{"formula": "Co₂Cs₄Se₃SF₂", "sg": "Cm, no. 8", "xc": "hybrid DFT (HSE06)", "density [g/cm³]": 5.549, "mean distance to the nearest neighbour [Å]": 2.674, "lattice constant a [Å]": 24.07, "lattice constant b [Å]": 3.777, "lattice constant c [Å]": 6.540, "β of the conventional cell [°]": 105.7}